DFT results

With LAK, we obtain for C2N2NbW3 (Pmm2) (at the lattice parameters of Ta3NbC2N2) a density of states within about 0.2 eV of the Fermi level of 0.283 states/eV per atom.